With r2SCAN meta-GGA, we obtain for ordered Na₁.₆Li₀.₄O in R3̄m a magnetic moment per atom of 0.00 μB per atom.
With DFT (PBE), we obtain for LiBaAcTe3 in Cmcm a magnetic moment per atom of 0.00 μB per atom.
With r2SCAN meta-GGA, we obtain for NiTcSb₂O₆ in R3 a magnetic moment per atom of 0.00 μB per atom.
With r2SCAN meta-GGA, we obtain for RbReO₄ in I4̄2m a magnetic moment per atom of 0.00 μB per atom.
With rev-vdW-DF2, we obtain for Hg₃TeI in C2/m a magnetic moment per atom of 0.00 μB per atom.
With r2SCAN+U, we obtain for Li₂FeSiO₄ in P2₁/m a magnetic moment per atom of 0.00 μB per atom.
With DFT (PBE), we obtain for CaSeO₃ in P2₁/c a magnetic moment per atom of 0.00 μB per atom.
Calculations on Y2TcO5 in C2/m with r2SCAN meta-GGA yield a magnetic moment per atom of 0.00 μB per atom.